## cubic Zr4GaN3 (Pm-3m)
PBEsol results
volume: 14 Å3/atom

## tetragonal SrPdSn2Si (I4mm)
HSE12s results
volume: 23 Å3/atom

## tetragonal Ta2Co (I4/mcm), -2% biaxial strain in the (110) plane
PBEsol results
remark: doubtful: the average over energy may be far from the value at the Fermi level itself, and can even change the other way
density of states within about 0.2 eV of the Fermi energy: 0.821 states/eV per atom

## Ba2Zn2Al (Immm)
MS2 results
remark: doubtful: it includes the strain energy of another functional's geometry
formation energy from the elements: -0.2 eV per atom